{"compound": "(31-44) twin boundary in A3 Ru", "method": "RPBE", "remark": "not checked against measurements", "W_sep [J/m2]": 3.83}
{"compound": "clean (110) surface of tungsten", "system": "reaction Mo(NMe2)4 → C8H23MoN4* + H* (by C-H scission; Mo(NMe2)4 = tetrakis(dimethylamido)molybdenum) at a full inhibitor layer of acetylacetone (enol) (bound by Hacac → C5H7O2* + ½ H2; 2.7 per nm²), less one molecule per cell,, surface cell area 1.48 nm²", "method": "optB88-vdW//r2SCAN+rVV10", "remark": "not checked against measurements; an unconfirmed saddle; its electronic state is in doubt", "activation energy from the adsorbed state [eV]": 0.72}
{"compound": "β-Si3N4(0001) with 6.0 F and 6.0 NH per nm² and adsorbed TaCl5", "system": "molecular adsorbate, areal density 0.67 nm⁻²", "method": "r2SCAN+rVV10", "remark": "not checked against measurements", "adsorption energy, negative when adsorption is favourable [eV]": -0.76}
{"compound": "m-HfO2 (-111) slab in vacuum (P21/c, 6 cation layers)", "system": "bare, doped with 1 Ce for Hf per 44 Å² cell, dopants in the second cation layer", "method": "one-shot HSE06 on r2SCAN+rVV10 orbitals and geometries", "remark": "not checked against measurements", "solution energy (taking up fluorite CeO2 and giving off monoclinic HfO2) [eV per Ce]": 0.828}
{"compound": "ordered Hf0.5Zr0.5O2", "space_group": "No. 7", "system": "V_O-H_i, polar orthorhombic phase, Hf and Zr in alternate (001) planes, charge -1, on the O site with 2 Hf at 2.13 to 2.25 Å and 2 Zr at 2.13 to 2.26 Å, atom: Zr with 1 H at 2.08 Å and 6 O at 2.13 to 2.26 Å, 2.0 Å from the defect", "method": "HSE06 ΔSCF on r2SCAN geometries", "remark": "such values missed their lab check, which had only other elements", "Zr 3d binding energy shift with respect to the pristine bulk [eV]": -1.86}
{"compound": "Mo", "space_group": "No. 229", "system": "shear plane (112), shear direction [-1-11], constant isotropic confining pressure 4 GPa, all other stresses relaxed, stress and strain zeroed after pressurization", "method": "r²SCAN", "ΔH_strain at 19.2% shear strain [meV per atom]": 214.0, "ΔH_strain at 21% shear strain [meV per atom]": 243.2}
{"compound": "Os lattice-matched in-plane to an Au(100) substrate", "method": "RPBE", "remark": "the same calculation in r2SCAN+rVV10 missed its lab check on wetting", "per-atom energy of deposited monolayer 1 relative to the unstrained bulk metal (negative if the film wets the substrate) [eV]": 2.95, "layer 2 addition energy per atom, relative to the equilibrium bulk metal [eV]": -0.73, "layer 3 addition energy per atom, relative to the equilibrium bulk metal [eV]": 1.15, "surface energy change Δγ at 1 ML, with the film metal referenced to its bulk [J/m2]": 5.36, "binding energy per atom of the first monolayer relative to free atoms (positive = bound) [eV]": 4.65, "overlayer-to-subsurface energy difference per atom, E_sub − E_surf, for the first ML capped by one substrate layer [eV]": -0.98}
{"compound": "aqueous conversion of [Ti(C8H5O4)(OH)3(H2O)2] (distorted octahedral, singlet, ligand bound by 1 carboxyl O, protonated at carboxyl O) to [Ti(C8H5O4)(OH)3(H2O)] (octahedral, singlet, ligand bound by 2 carboxyl O, protonated at carboxyl O)", "system": "balanced by liquid water; ligand, in any protonation state: phthalate", "method": "r2SCAN-D4/SMD//B3LYP-D4 with no outer waters", "remark": "not checked against measurements", "Gibbs energy change under standard-state conditions at 25 °C [kJ/mol]": -7.1}
{"compound": "wurtzite BeO", "space_group": "No. 186", "system": "V_O center, charge 0, atom: O with 4 Be at 1.64 to 1.66 Å, 2.7 Å from the defect", "method": "r2SCAN ΔSCF", "remark": "such values missed their lab check", "O 1s binding energy shift with respect to the pristine bulk [eV]": -0.08, "initial-state term of ΔEB(O 1s) (defective minus perfect crystal) [eV]": 0.05, "final-state term of the O 1s CLS (referenced to the defect-free bulk) [eV]": -0.13}
{"compound": "cubic SrTiO3", "space_group": "No. 221", "system": "Al_Ti center", "method": "r²SCAN", "net atomic charge of Al from Bader analysis, defect charge state -1 [e]": 2.60}
{"compound": "bare TiN(100) surface", "system": "reaction MoCl5 → MoCl5* (between the inhibitors) at a full inhibitor layer of benzotriazole (bound by benzotriazole → C6H4N3* + ½ H2; 5.0 per nm²), less one molecule per cell,, surface cell area 1.78 nm²", "method": "rev-vdW-DF2//r2SCAN+rVV10", "remark": "not checked against measurements", "ΔEr for forming the adsorbed products from the non-interacting reactants [eV]": -0.80}
{"compound": "amorphous Si2N2O with surface coverages of 1.7 nm⁻² for NH2, 3.4 nm⁻² for OH and 3.4 nm⁻² for NH", "system": "reaction OH* + BuSH → SBu* + H2O (BuSH = butanethiol), in-plane cell area 1.18 nm², pressure of the gas 10 Pa", "method": "transition-state theory on r2SCAN+rVV10", "remark": "this method missed its lab check on sticking probabilities; its edge-sharing tetrahedra may be unusually reactive; one patch of a glass that a learned potential made; the slab has a lower form; with estimated vibrations", "log10 of the site-normalized net reaction rate in s⁻¹ at 150 °C, with competing channels neglected": -12.9, "log10 of the site-normalized net reaction rate in s⁻¹ at 250 °C, with competing channels neglected": -10.7, "log10 of the site-normalized net reaction rate in s⁻¹ at 350 °C, with competing channels neglected": -9.2, "log10 of the site-normalized net reaction rate in s⁻¹ at 450 °C, with competing channels neglected": -8.1}
{"compound": "Se(NCO)⁺ + H + 2e⁻ channel in electron ionization of gaseous SeH(NCO)", "method": "PBE0-D3(BJ)//ωB97X-D3(BJ)", "remark": "not checked against measurements", "0 K thermochemical threshold energy [eV]": 11.88}
{"compound": "first intermediate in the aqueous cleavage of the Si-O bond of Si(CH3)2(OH)-OSi(OH)3 (a cluster model of a low-k organosilicate) by water", "system": "3 further explicit waters, in pure water, associative path; at this point: adduct", "method": "B3LYP-D4/C-PCM", "silicon–oxygen separation along the bond to the leaving group [Å]": 1.861}
{"compound": "first transition state in the aqueous cleavage of the Ga-N bond of [Ga(OH)3-NH2]⁻ (a cluster model of GaN in an alkali) by HF with H3O⁺", "system": "3 further explicit waters, etchant at 1 mol/L, its parts already together, a path on which the metal first binds the new group; at this point: Ga-F forms", "method": "ωB97M-V/SMD//B3LYP-D4", "Ga–N(leaving group) Wiberg bond index": 0.46, "IAO partial charge of the central Ga [e]": 1.35, "q_IAO(leaving N) [e]": -0.78, "bond order (Wiberg) of the nascent Ga–F bond": 0.12}
{"compound": "self-trapped holes (a peroxide at charge +2) in amorphous In-Ga-Zn oxide (In:Ga:Zn = 4:1:1)", "system": "on atoms within a few Å of an O site at the top of the valence band, originally bonded to Zn at 1.92 Å, Zn at 1.92 Å, In at 2.04 Å, Fermi level at the conduction band minimum, against the perfect film", "method": "DD-PBE0", "remark": "a learned potential made the glass; not checked against measurements, and a related check on crystals missed; a single hole may be bound too weakly; one site in one model; includes a lasting rearrangement of the glass", "E^f (q = +1) [eV]": 2.01}